DFT results

## VNi3Si2 (P-6m2)
TM results
DOS near EF (about ±0.2 eV): 0.743 states/eV per atom

## HfSnSe2Te2 (#6)
rev-vdW-DF2 results
volume per atom: 29 Å3/atom

## ZnY2SiN4 (#121)
DFT-PBEsol results
enthalpy of formation: -1.0 eV/atom

## intermetallic Cr4Mo3 (#12), +2.25% biaxial strain in the (001) plane
PET-OMat-S (machine-learned potential) results
strain energy: 16.48 meV per atom
average in-plane stress (σxx + σyy)/2 (tensile > 0): 8.474 GPa

## zirconium chromium nitride (Zr4CrN5) (#166), +2.4% uniaxial strain along [0001]
DFT-PBEsol results
DOS near EF (about ±0.2 eV): 0.301 states/eV per atom
spin polarization near the Fermi level: -15.86 %
largest on-site spin moment: 2.126 μ_B
strain energy: 6.237 meV per atom
uniaxial stress (+ tensile, − compressive): 7.814 GPa

## intermetallic SrCaIrRh3 (#160)
vdW-DF3-opt2 results
remark: doubtful: it includes the strain energy of another functional's geometry
enthalpy of formation: -0.4 eV/atom

## intermetallic IrAl8 (#139), at 10 GPa
LAK results
DOS near EF (about ±0.2 eV): 0.383 states/eV per atom

## intermetallic Mg2Y3 (#123)
PET-MAD-S 1.6 (machine-learned potential) results
volume per atom: 29 Å3/atom

## chromium iron hydride (CrFeH) (#51)
SevenNet-l3i5 (machine-learned potential) results
enthalpy of formation: 0.1 eV/atom

## iron silicide (Fe2Si) (#164), -1.6% uniaxial strain along [0001]
OFR2 results
net magnetization: 0.7 μB per atom

## Mg8SeTe7 (#25)
DFT-r2SCAN results
calculated bandgap energy: 2.8 eV

## intermetallic Fe3Ni5 (#166), at 5 GPa
DFT-r2SCAN results
calculated bandgap energy: 0.0 eV

## titanium zirconium vanadium sulfide (TiZrVS6) (#156), on the lattice of HfZrVS6
r2SCAN+rVV10 results
net magnetization: 0.1 μB per atom

## LiLaO2 (R-3m)
sX-LDA results
calculated bandgap energy: 5.1 eV

## InAl4AsSb4 (I-4), at 1 GPa
DFT-HSE06 results
bulk modulus: 61 GPa

## sodium copper vanadium sulfide (NaCu2VS4) (#111), +1.2% uniaxial strain along [110]
DFT-PBEsol results
strain energy: 0.458 meV per atom
uniaxial stress (+ tensile, − compressive): 0.571 GPa